Computed values

* Nb3Mo2C (niobium molybdenum carbide) in #11, NSP calculation: DFT (r2SCAN) volume per atom 15 Å³/atom